First-principles data

With r²SCAN, we obtain for orthorhombic O6VY3 [Ibca, no. 73] a V/N of 13.7 Å³/atom.